DFT results

1. CdTe (P6422), -1% uniaxial strain along [0001]: SCAN calculated direct gap E_g,dir 0.415 eV [observed: unstrained CdTe (F-43m): band gap = 1.56 eV (0 K)]
2. AgLiCl2 (R-3m), -3% uniaxial deformation along [0001]: PET-MAD-S 1.6 (machine-learned potential) E_strained − E_unstrained 2.188 meV/atom, σ (uniaxial, tension positive) -1.194 GPa
3. NbTaLi2O6 (R3), P = 8 GPa: MACE-MPA-0+D3(BJ) (machine-learned potential) atomic volume 10.1 Å³/atom
4. CoNi (R-3m): PBEsol density 9.429 g/cc, avg. NN distance r_NN 2.440 Å, a-axis lattice constant 2.440 Å, unit cell dimension c 12.05 Å, shortest interatomic distance involving Ni 2.440 Å
5. HfTi2MoN4 (P3m1), at 1.5 GPa: PBE near-Fermi-level density of states (DOS, window half-width ≈ 0.2 eV) 0.586 states/eV per atom
6. TiZrHfSiO8 (P2), biaxial ε_∥ = -2%, (100) plane: PBE electron effective mass 1.04 m_0
7. MnS (I-4m2): PBE max. atomic spin moment m_s 3.864 Bohr magnetons [observed: MnS (α, Fm-3m): ordered moment = 5 μB (for Mn, low temperature, neutron diffraction)]
8. NbSb2O6 (Pbca): LDA calculated band gap 0.00 eV
9. AgCuSn (I4mm): PET-OMAD-S (machine-learned potential) atomic volume 17.3 Å³/atom
10. NbSi5C6 (P3m1): SevenNet-0 (machine-learned potential) bulk modulus 204 GPa
11. CdAl (R-3m): r2SCAN atomic volume 19.4 Å³/atom
12. Ag4FCl3 (P4/mmm): PBEsol electron effective mass 0.28 m_0